[r²SCAN] amorphous In-Ga-Zn oxide (In:Ga:Zn = 4:2:3), Ga atom (bonded to 5 O; 2.47 Å from the defect) at interstitial H (charge -1; as a hydroxyl; nearest metals Zn at 2.4 Å, Ga at 2.5 Å, Zn at 3.0 Å, In at 3.2 Å and Ga at 3.3 Å) (remark: such values missed their lab check; a learned potential made the glass; it may ionize in a larger cell; metals trap two of the electrons, and in HSE06 such forms are almost never as stable as charge +1; includes a lasting rearrangement of the glass): ⁷¹Ga quadrupolar coupling constant C_Q = 8.3 MHz, ηQ = 0.32
[ωB97M-V//ωB97X-D3(BJ)] dissociation of gas-phase Ir(O)H2⁺ into IrH2⁺ and O (remark: not checked against measurements): dissociation energy at 0 K = 3.99 eV
[r2SCAN ΔSCF on r2SCAN+rVV10 geometries] hydroxyl-covered monoclinic ZrO2(-111) with a bridging OH density of 4.5 × 10¹⁴ cm⁻², Cl atom (in ClMoO2; bonded to Mo) of the adsorbed product of the step O-H* + MoO2Cl2 → O-MoO2Cl* + HCl, coverage 0.75 per nm² (remark: its lab check passed, but had no case like this; the product may have lower forms): Cl 2p3/2 core ionization energy (relative to the vacuum level of the surface with no adsorbate, calibrated using one experimental peak) = 203.90 eV
[rev-vdW-DF2] Cl-transfer step from adsorbed IrCl3 to the Ir(111) surface, IrCl3* → IrCl2* + Cl* (remark: this method missed its lab check; it probably has a faster way to split): ETS − EIS, with the adsorbed reactant as initial state = 0.32 eV, apparent activation energy relative to the gas-phase reactant = -4.34 eV
[PBE0-D3(BJ)//ωB97X-D3(BJ)] reaction of HfCl4 with SiH4 to form Hf(SiH3)Cl3 and HCl in the gas phase (remark: not checked against measurements): ΔH of reaction at 298 K = 190.7 kJ mol⁻¹
[RPBE//rev-vdW-DF2] CH adsorbate on the Al/Ir-terminated IrAl(110) facet (remark: the same calculation in rev-vdW-DF2 missed its lab check): ΔEf [CH4(g)/H2(g) reference] = 1.75 eV
[LAK with a full core hole on r2SCAN geometries] a-InGaZnO4 (low density, 5.24 g/cc), O atom (neighbours Ga at 1.87 Å (which has 4 O), In at 2.02 Å (4 O), Zn at 2.17 Å (4 O); 1.84 Å from the defect) at an O vacancy (charge +2; the missing O was bonded to 1 In, 2 Ga and 1 Zn; nearest metals Ga at 1.9 Å, Ga at 2.0 Å, Zn at 2.1 Å, In at 2.5 Å and Zn at 3.7 Å), 1 eV broadening, energy scale calibrated to ZnO's measured peak (remark: not checked against measurements; a learned potential made the glass; includes a lasting rearrangement of the glass): O K-edge XAS peak cross-section (1st of 3 peaks) = 0.88 Mb, σ_abs at O K-edge peak 2 of 3 = 0.68 Mb, O K-edge XAS peak height (absolute cross section, 3rd of 3 peaks) = 0.67 Mb
[r2SCAN+rVV10//rev-vdW-DF2] the reaction CHCHCHCCHC* → CCHCHCCHC* + H* on Rh(111) (remark: the same calculation in rev-vdW-DF2 missed its lab check; the slab's lower magnetic state isn't used): ETS − EIS, with the adsorbed reactant as initial state = 0.31 eV